## ZnSnAs2 (I-42d), on the lattice of ZnGeAs2
DFT (PBEsol) results
mean distance to the nearest neighbour: 2.399 Å
mean distance from the Sn site to its 4 nearest neighbours: 2.540 Å

## potassium sodium silver chloride (K4NaAgCl6) (Cmmm, orthorhombic), under +3.38% shear between [010] and [001]
DFT (PBE) results
mean distance to the nearest neighbour: 2.901 Å
shortest distance from Ag to its first shell of neighbours: 2.723 Å
longest distance from Ag to its first shell of neighbours: 2.723 Å

## In2PAs (I-42d, tetragonal), +1.5% [001] uniaxial strain, lateral dimensions fixed
DFT (PBE) results
mean distance to the nearest neighbour: 2.622 Å
shortest distance from As to its first shell of neighbours: 2.683 Å
longest distance from As to its first shell of neighbours: 2.683 Å

## MgI2, sheet, +0.8% uniaxial strain in its plane, at right angles to a shortest lattice vector
DFT (PBEsol) results
mean distance to the nearest neighbour: 2.908 Å
height between the outermost atoms: 3.328 Å
shortest distance from I to its first shell of neighbours: 2.908 Å
longest distance from I to its first shell of neighbours: 2.920 Å
transverse strain in the plane: -0.205 %

## calcium titanium oxide (CaTiO3) (Pm-3m, cubic), same cell size and shape as SrTiO3
DFT (PBE) results
mean distance to the nearest neighbour: 2.134 Å
mean distance from the Ca site to its 12 nearest neighbours: 2.787 Å

## Cs2Pb2Cl5Br (Cmmm, orthorhombic), under +4.5% shear between [010] and [100]
DFT (PBEsol) results
mean distance to the nearest neighbour: 2.977 Å
shortest distance from Cl to its first shell of neighbours: 2.806 Å
longest distance from Cl to its first shell of neighbours: 2.836 Å

## intermetallic MnRuCo2Sn2 (P-3m1, trigonal), same cell size and shape as MnRuCo2Ge2
DFT (PBE) results
mean distance to the nearest neighbour: 2.485 Å
mean distance from the Sn site to its 11 nearest neighbours: 2.628 Å

## beta-Na3SbS4, under +2.25% shear between [001] and [110]
DFT (PBEsol) results
mean distance to the nearest neighbour: 2.557 Å
shortest distance from Na to its first shell of neighbours: 2.886 Å
longest distance from Na to its first shell of neighbours: 2.946 Å

## YTaP2Cl2 (P-6m2, hexagonal), same cell size and shape as ScTaP2Cl2
r²SCAN+D3(BJ) results
mean distance to the nearest neighbour: 2.661 Å
mean distance from the Y site to its 6 nearest neighbours: 2.798 Å

## sodium strontium phosphide (NaSrP) (P-62m, hexagonal), +1% (0001) biaxial strain, out-of-plane dimension fixed
DFT (PBE) results
mean distance to the nearest neighbour: 3.043 Å
shortest distance from Na to its first shell of neighbours: 2.932 Å
longest distance from Na to its first shell of neighbours: 3.588 Å

## Zn5C2Te (P-62m), -3% biaxial strain in the (0001) plane, other dimensions held
DFT (PBE) results
mean distance to the nearest neighbour: 2.089 Å
shortest distance from Zn to its first shell of neighbours: 1.936 Å
longest distance from Zn to its first shell of neighbours: 2.029 Å

## hafnium zirconium nitride (HfZrN2) (P-6m2, hexagonal), +3% (0001) biaxial strain, out-of-plane dimension fixed
DFT (PBE) results
mean distance to the nearest neighbour: 2.324 Å
shortest distance from Zr to its first shell of neighbours: 2.331 Å
longest distance from Zr to its first shell of neighbours: 2.349 Å

## MoSSe, nanosheet, both in-plane lattice constants changed by -2%
r2SCAN meta-GGA results
mean distance to the nearest neighbour: 2.432 Å
height between the outermost atoms: 3.398 Å
shortest distance from Se to its first shell of neighbours: 2.514 Å
longest distance from Se to its first shell of neighbours: 2.520 Å

## trigonal Te (P3121), +1.5% biaxial strain in the (0001) plane, other dimensions held
PBE+D3(BJ) results
mean distance to the nearest neighbour: 2.910 Å
shortest distance from Te to its first shell of neighbours: 2.910 Å
longest distance from Te to its first shell of neighbours: 2.910 Å

## HfZr3Si4Se4 (I4mm, tetragonal), same cell size and shape as HfZr3Si4S4
r2SCAN meta-GGA results
mean distance to the nearest neighbour: 2.625 Å
mean distance from the Se site to its first shell of neighbours: 2.866 Å

## β-NiAl, -2.4% [001] uniaxial strain, lateral dimensions fixed
DFT (PBE) results
mean distance to the nearest neighbour: 2.485 Å
shortest distance from Ni to its first shell of neighbours: 2.485 Å
longest distance from Ni to its first shell of neighbours: 2.485 Å

## eta-AuSn4 (Ccce), +1.5% biaxial strain in the (010) plane, other dimensions held
r2SCAN meta-GGA results
mean distance to the nearest neighbour: 2.913 Å
shortest distance from Sn to its first shell of neighbours: 2.913 Å
longest distance from Sn to its first shell of neighbours: 3.105 Å

## lead tin oxide (PbSnO3) (R3c, rhombohedral)
DFT (PBE) results
remark: doubtful: the cells may differ in a second way, such as a distortion that only some of them made, so their differences needn't come from the stated change
mean distance to the nearest neighbour: 2.181 Å

## Cs2LiSbCl6 (P4/mmm, tetragonal), same cell size and shape as Cs2LiSbBr6
DFT-LDA results
mean distance to the nearest neighbour: 2.811 Å
mean distance from the Cl site to its 2 nearest neighbours: 2.716 Å

## MgGeO2 (P4mm, tetragonal), same cell size and shape as MgSnO2
rev-vdW-DF2 results
mean distance to the nearest neighbour: 2.026 Å
mean distance from the Ge site to its 4 nearest neighbours: 2.155 Å

## hafnium zirconium oxide (HfZrO4) (P-4m2, tetragonal), +2% (001) biaxial strain, out-of-plane dimension fixed
DFT (PBEsol) results
mean distance to the nearest neighbour: 2.084 Å
shortest distance from Zr to its first shell of neighbours: 2.089 Å
longest distance from Zr to its first shell of neighbours: 2.089 Å

## WMo3S4Te4 (Pm, monoclinic), +1.5% (001) biaxial strain, out-of-plane dimension fixed
r²SCAN+D3(BJ) results
mean distance to the nearest neighbour: 2.534 Å
shortest distance from W to its first shell of neighbours: 2.389 Å
longest distance from W to its first shell of neighbours: 2.857 Å

## intermetallic RhCuAl2 (P2/m, monoclinic), same cell size and shape as NiCuAl2
DFT (PBEsol) results
mean distance to the nearest neighbour: 2.525 Å
mean distance from the Rh site to its 12 nearest neighbours: 2.621 Å

## Zr3S5Te, nanosheet
DFT (PBE) results
mean distance to the nearest neighbour: 2.609 Å
height between the outermost atoms: 3.339 Å
lattice constant a: 6.466 Å
mean distance from the Zr site to its 5 nearest neighbours: 2.571 Å

## In2GaSe2S, nanosheet, uniaxial Δa/a_0 = +1.5% at fixed transverse dimensions, with a the shortest lattice vector
DFT (PBEsol) results
mean distance to the nearest neighbour: 2.519 Å
height between the outermost atoms: 5.224 Å
shortest distance from In to its first shell of neighbours: 2.553 Å
longest distance from In to its first shell of neighbours: 2.766 Å

## GaAlNAs (P3m1), -2.4% biaxial strain in the (0001) plane, other dimensions held
DFT (PBEsol) results
mean distance to the nearest neighbour: 2.037 Å
shortest distance from N to its first shell of neighbours: 1.873 Å
longest distance from N to its first shell of neighbours: 2.077 Å

## intermetallic NbNiAl2 (I-4m2, tetragonal), +3% (001) biaxial strain, out-of-plane dimension fixed
DFT (PBEsol) results
mean distance to the nearest neighbour: 2.748 Å
shortest distance from Ni to its first shell of neighbours: 2.748 Å
longest distance from Ni to its first shell of neighbours: 2.806 Å

## Ti3C2Si (P6_3/mmc, hexagonal), +1.5% (11-20) biaxial strain, out-of-plane dimension fixed
DFT (PBE) results
mean distance to the nearest neighbour: 2.226 Å
shortest distance from C to its first shell of neighbours: 2.101 Å
longest distance from C to its first shell of neighbours: 2.219 Å

## Ba2BiTaO6 (P4/mmm), on the lattice of Pb2BiTaO6
r2SCAN meta-GGA results
mean distance to the nearest neighbour: 2.231 Å
mean distance from the Ba site to its 12 nearest neighbours: 3.002 Å

## CsH2PO4 (P21), -2.4% biaxial strain in the (001) plane, other dimensions held
DFT (PBEsol) results
mean distance to the nearest neighbour: 1.442 Å
shortest distance from P to its first shell of neighbours: 1.514 Å
longest distance from P to its first shell of neighbours: 1.566 Å

## HgZnSe2 (R-3m), on the lattice of PbZnSe2
DFT (PBE) results
mean distance to the nearest neighbour: 2.842 Å
mean distance from the Hg site to its 6 nearest neighbours: 3.020 Å

## Ge2Zn2SeTe3 (P4/mmm, tetragonal), same cell size and shape as Ge2Sn2SeTe3
DFT (PBE) results
mean distance to the nearest neighbour: 2.790 Å
mean distance from the Zn site to its 6 nearest neighbours: 3.069 Å